According to DFT (PBEsol), AuAg₃(0001) (P6₃/mmc, no. 194) (9.4 Å thick layer) has an electron work function of 4.6 eV.
According to DFT (PBE), the (101) surface of Zr2Si (I4/mcm) (10.3 Å film) has an electron work function of 3.3 eV.
At the DFT (PBEsol) level, substitutional arsenic on the selenium site in a sheet of SnSeTe (As doping level: 25%) (remark: doubtful) shows an electron work function of 5.0 eV.
At the DFT (PBEsol) level, substitutional sulfur on the bromine site in a sheet of HfNBr (hafnium nitride bromide) (1 of 8 replaced) (remark: doubtful) shows an electron work function of 6.0 eV.